{"formula": "amorphous ternary oxide containing indium and gallium in a mole ratio of 1 to 2", "case": "O atom (bonded to 1 In and 2 Ga; 3.03 Å from the defect) at an O vacancy with one H 3.4 Å away (charge +1; as H on metal; the missing O was bonded to 1 In and 3 Ga; the metals nearest to the vacant site are Ga at 1.8 Å, Ga at 2.0 Å, Ga at 2.2 Å, In at 2.7 Å and Ga at 3.3 Å)", "xc": "r2SCAN", "remark": "not checked against measurements; a learned potential made the glass; without the cell's charged background, about 0.2 eV higher per unit of positive charge; with the core hole its sign may differ", "initial-state ΔBE(O 1s) vs. the O mean in the defect-free film [eV]": 0.28, "initial-state ΔBE(O 1s) vs. the same atom without the defect [eV]": 0.12}
{"formula": "amorphous ternary oxide containing gallium and zinc in a mole ratio of 5 to 1", "case": "O atom (bonded to 3 Ga; 2.88 Å from the defect) at an O vacancy holding two H (charge +2; as one H on metal and a hydroxyl; the missing O was bonded to 2 Ga and 1 Zn; nearest metals Ga at 1.8 Å, Ga at 2.1 Å, Zn at 2.5 Å, Ga at 2.9 Å and Ga at 3.1 Å)", "xc": "r2SCAN", "remark": "not checked against measurements; a learned potential made the glass; without the cell's charged background, about 0.2 eV higher per unit of positive charge; with the core hole its sign may differ", "initial-state ΔBE(O 1s) vs. the O mean in the defect-free film [eV]": 0.85, "initial-state ΔBE(O 1s) vs. the same atom without the defect [eV]": 0.20}
{"formula": "amorphous In-Ga-Zn-O (In:Ga:Zn = 1:3:6)", "case": "O atom (bonded to 1 Ga and 2 Zn; 2.71 Å from the defect) at an O vacancy with one H 3.6 Å away (charge -1; as H on metal; the missing O was bonded to 4 Zn; the metals nearest to the vacant site are Zn at 1.6 Å, In at 1.6 Å, Zn at 1.9 Å, Zn at 3.3 Å and Zn at 3.5 Å)", "xc": "r2SCAN", "remark": "not checked against measurements; a learned potential made the glass; metals trap two of the electrons, and in HSE06 such forms are almost never as stable as charge +1; without the cell's charged background, about 0.2 eV higher per unit of positive charge; with the core hole its sign may differ", "initial-state ΔBE(O 1s) vs. the O mean in the defect-free film [eV]": -0.59, "initial-state ΔBE(O 1s) vs. the same atom without the defect [eV]": -0.13}
{"formula": "amorphous ternary oxide containing indium and gallium in a mole ratio of 1 to 1", "case": "O atom (bonded to 2 In and 2 Ga; 3.03 Å from the defect) at an O vacancy (charge +2; the missing O was bonded to 3 Ga; nearest metals Ga at 2.2 Å, Ga at 2.2 Å, Ga at 2.8 Å, Ga at 2.9 Å and Ga at 3.5 Å)", "xc": "r2SCAN", "remark": "not checked against measurements; a learned potential made the glass; without the cell's charged background, about 0.2 eV higher per unit of positive charge; with the core hole its sign may differ", "initial-state ΔBE(O 1s) vs. the O mean in the defect-free film [eV]": 0.66, "initial-state ΔBE(O 1s) vs. the same atom without the defect [eV]": 0.30}
{"formula": "amorphous In-Ga-Zn-O (In:Ga:Zn = 3:1:1)", "case": "O atom (bonded to 3 In; 3.05 Å from the defect) at an O vacancy holding one H (charge +1; as H on metal; the missing O was bonded to 4 In; nearest metals In at 2.1 Å, In at 2.3 Å, In at 2.3 Å, In at 2.5 Å and In at 3.1 Å)", "xc": "r2SCAN", "remark": "not checked against measurements; a learned potential made the glass; without the cell's charged background, about 0.2 eV higher per unit of positive charge; with the core hole its sign may differ", "initial-state ΔBE(O 1s) vs. the O mean in the defect-free film [eV]": -0.92, "initial-state ΔBE(O 1s) vs. the same atom without the defect [eV]": 0.01}
{"formula": "amorphous ternary oxide containing gallium and zinc in a mole ratio of 1 to 2", "case": "O atom (bonded to 1 Ga and 2 Zn; 3.87 Å from the defect) at an O vacancy holding one H (charge -1; as H on metal; the missing O was bonded to 1 Ga and 2 Zn; nearest metals Zn at 1.4 Å, Ga at 1.6 Å, Zn at 2.3 Å, Zn at 3.2 Å and Zn at 3.3 Å)", "xc": "r2SCAN", "remark": "not checked against measurements; a learned potential made the glass; metals trap two of the electrons, and in HSE06 such forms are almost never as stable as charge +1; without the cell's charged background, about 0.2 eV higher per unit of positive charge; with the core hole its sign may differ", "initial-state ΔBE(O 1s) vs. the O mean in the defect-free film [eV]": -0.42, "initial-state ΔBE(O 1s) vs. the same atom without the defect [eV]": -0.04}
{"formula": "amorphous In-Ga-Zn-O (In:Ga:Zn = 1:1:2)", "case": "O atom (bonded to 1 Ga and 2 Zn; 2.90 Å from the defect) at an O vacancy holding two H (charge 0; as two H on metals; the missing O was bonded to 1 Ga and 2 Zn; nearest metals Ga at 1.9 Å, Zn at 1.9 Å, Zn at 2.1 Å, Zn at 3.1 Å and Ga at 3.3 Å)", "xc": "r2SCAN", "remark": "not checked against measurements; a learned potential made the glass; with the core hole its sign may differ", "initial-state ΔBE(O 1s) vs. the O mean in the defect-free film [eV]": -0.11, "initial-state ΔBE(O 1s) vs. the same atom without the defect [eV]": 0.20}
{"formula": "amorphous In-Ga-Zn-O (In:Ga:Zn = 1:3:2)", "case": "O atom (bonded to 1 Ga and 2 Zn; to 1 In, 1 Ga and 2 Zn without the defect; 3.80 Å from the defect) at an O vacancy holding one H (charge -1; as H on metal; the missing O was bonded to 2 In, 1 Ga and 1 Zn; nearest metals Ga at 2.1 Å, In at 2.2 Å, Zn at 2.2 Å, In at 2.4 Å and Zn at 3.2 Å)", "xc": "r2SCAN", "remark": "not checked against measurements; a learned potential made the glass; it may ionize in a larger cell; metals trap two of the electrons, and in HSE06 such forms are almost never as stable as charge +1; without the cell's charged background, about 0.2 eV higher per unit of positive charge; with the core hole its sign may differ", "initial-state ΔBE(O 1s) vs. the O mean in the defect-free film [eV]": 0.02, "initial-state ΔBE(O 1s) vs. the same atom without the defect [eV]": -0.13}
{"formula": "amorphous ternary oxide containing indium and gallium in a mole ratio of 3 to 1", "case": "O atom (bonded to 1 In and 2 Ga; 3.21 Å from the defect) at an O vacancy (charge 0; the missing O was bonded to 2 In and 2 Ga; nearest metals Ga at 1.7 Å, In at 2.3 Å, Ga at 2.4 Å, In at 2.5 Å and Ga at 3.5 Å)", "xc": "r2SCAN", "remark": "not checked against measurements; a learned potential made the glass; the structure isn't a minimum in HSE06; it may ionize in a larger cell; with the core hole its sign may differ", "initial-state ΔBE(O 1s) vs. the O mean in the defect-free film [eV]": -0.09, "initial-state ΔBE(O 1s) vs. the same atom without the defect [eV]": -0.19}
{"formula": "amorphous ternary oxide containing indium and zinc in a mole ratio of 1 to 1", "case": "O atom (bonded to 4 In; 3.29 Å from the defect) at an O vacancy with one H 2.0 Å away (charge -1; as H on metal; the missing O was bonded to 3 In and 1 Zn; the metals nearest to the vacant site are Zn at 1.5 Å, In at 2.0 Å, In at 2.3 Å, In at 2.8 Å and In at 3.0 Å)", "xc": "r2SCAN", "remark": "not checked against measurements; a learned potential made the glass; it may ionize in a larger cell; metals trap two of the electrons, and in HSE06 such forms are almost never as stable as charge +1; without the cell's charged background, about 0.2 eV higher per unit of positive charge; with the core hole its sign may differ", "initial-state ΔBE(O 1s) vs. the O mean in the defect-free film [eV]": 0.30, "initial-state ΔBE(O 1s) vs. the same atom without the defect [eV]": 0.04}
{"formula": "amorphous In-Ga-Zn-O (In:Ga:Zn = 1:2:1)", "case": "O atom (bonded to 3 Ga; 3.22 Å from the defect) at interstitial H (charge -1; as H on metal; nearest metals Ga at 1.6 Å, Ga at 2.7 Å, Ga at 2.9 Å, Zn at 3.2 Å and Zn at 3.4 Å)", "xc": "r2SCAN", "remark": "not checked against measurements; a learned potential made the glass; usually not the lowest form at this charge; without the cell's charged background, about 0.2 eV higher per unit of positive charge; with the core hole its sign may differ", "initial-state ΔBE(O 1s) vs. the O mean in the defect-free film [eV]": -0.07, "initial-state ΔBE(O 1s) vs. the same atom without the defect [eV]": -0.02}
{"formula": "amorphous ternary oxide containing indium and gallium in a mole ratio of 2 to 1", "case": "O atom (bonded to 4 In; 2.66 Å from the defect) at interstitial H (charge -1; as a hydroxyl; nearest metals In at 2.5 Å, In at 2.7 Å, In at 2.7 Å, In at 2.7 Å and In at 2.8 Å)", "xc": "r2SCAN", "remark": "not checked against measurements; a learned potential made the glass; metals trap two of the electrons, and in HSE06 such forms are almost never as stable as charge +1; includes a lasting rearrangement of the glass; without the cell's charged background, about 0.2 eV higher per unit of positive charge; with the core hole its sign may differ", "initial-state ΔBE(O 1s) vs. the O mean in the defect-free film [eV]": 0.32, "initial-state ΔBE(O 1s) vs. the same atom without the defect [eV]": 0.10}
{"formula": "amorphous ternary oxide containing indium and zinc in a mole ratio of 1 to 3", "case": "O atom (bonded to 1 In and 3 Zn; 2.94 Å from the defect) at interstitial H (charge -1; as H on metal; nearest metals In at 1.8 Å, Zn at 2.5 Å, Zn at 2.6 Å, Zn at 2.7 Å and Zn at 3.2 Å)", "xc": "r2SCAN", "remark": "not checked against measurements; a learned potential made the glass; usually not the lowest form at this charge; without the cell's charged background, about 0.2 eV higher per unit of positive charge; with the core hole its sign may differ", "initial-state ΔBE(O 1s) vs. the O mean in the defect-free film [eV]": 0.17, "initial-state ΔBE(O 1s) vs. the same atom without the defect [eV]": -0.02}
{"formula": "amorphous In-Ga-Zn oxide (In:Ga:Zn = 3:1:2)", "case": "O atom (bonded to 1 In, 1 Ga and 1 Zn; 2.86 Å from the defect) at an O vacancy holding two H (charge 0; as two H on metals; the missing O was bonded to 1 In and 2 Zn; nearest metals Zn at 2.0 Å, In at 2.0 Å, Zn at 2.3 Å, In at 3.2 Å and Ga at 3.5 Å)", "xc": "r2SCAN", "remark": "not checked against measurements; a learned potential made the glass; with the core hole its sign may differ", "initial-state ΔBE(O 1s) vs. the O mean in the defect-free film [eV]": -0.08, "initial-state ΔBE(O 1s) vs. the same atom without the defect [eV]": -0.01}
{"formula": "amorphous ternary oxide containing gallium and zinc in a mole ratio of 1 to 1", "case": "O atom (bonded to 2 Ga and 1 Zn; 3.99 Å from the defect) at interstitial H (charge -1; as a hydroxyl; nearest metals Ga at 2.5 Å, Zn at 2.6 Å, Zn at 2.8 Å, Zn at 2.8 Å and Ga at 3.1 Å)", "xc": "r2SCAN", "remark": "not checked against measurements; a learned potential made the glass; metals trap two of the electrons; includes a lasting rearrangement of the glass; without the cell's charged background, about 0.2 eV higher per unit of positive charge; with the core hole its sign may differ", "initial-state ΔBE(O 1s) vs. the O mean in the defect-free film [eV]": 0.21, "initial-state ΔBE(O 1s) vs. the same atom without the defect [eV]": 0.14}
{"formula": "amorphous In-Ga-Zn-O (In:Ga:Zn = 10:1:1)", "case": "O atom (neighbours Ga at 1.88 Å (which has 4 O), In at 2.05 Å (5 O), In at 2.14 Å (3 O); 2.66 Å from the defect) at an O vacancy with one H 2.3 Å away (charge -1; as H on metal; the missing O was bonded to 3 In; the metals nearest to the vacant site are In at 1.5 Å, In at 1.9 Å, In at 2.3 Å, In at 3.1 Å and In at 3.5 Å)", "xc": "r2SCAN", "remark": "not checked against measurements; a learned potential made the glass; it may ionize in a larger cell; metals trap two of the electrons, and in HSE06 such forms are almost never as stable as charge +1; without the cell's charged background, about 0.2 eV higher per unit of positive charge; with the core hole its sign may differ", "initial-state ΔBE(O 1s) vs. the O mean in the defect-free film [eV]": 0.44, "initial-state ΔBE(O 1s) vs. the same atom without the defect [eV]": -0.41}